| Compound | Space group | Method | Remark | Result |
|---|---|---|---|---|
| Rh4Sr2GeSb3 | P-4m2 | DFT-r2SCAN | - | electrons per atom (filled shells, Sb 5s) 1.6; band centre from the Fermi level (filled shells, Sb 5s) -10.16 eV; electrons per atom (filled shells, Sb 5p) 3.5; band centre from the Fermi level (filled shells, Sb 5p) -3.71 eV |
| SrPdPtGe2 | P4/nmm | DFT-r2SCAN | metallic, and in good metals electrons carry most of the heat | bulk over shear modulus 2.96; longitudinal sound speed 4.12 km/s; transverse sound speed 1.99 km/s; mean sound speed 2.23 km/s; Debye temperature 246 K; minimum lattice thermal conductivity 0.62 W/(m K) |
| C13H21NO3 | P2_1 | r2SCAN+rVV10 | - | mean electron mass 18.00 electron masses |
| Sn3Sc | Cmcm | DFT-r2SCAN | metallic, and in good metals electrons carry most of the heat | bulk over shear modulus 1.78; longitudinal sound speed 4.11 km/s; transverse sound speed 2.33 km/s; mean sound speed 2.59 km/s; Debye temperature 265 K; minimum lattice thermal conductivity 0.58 W/(m K) |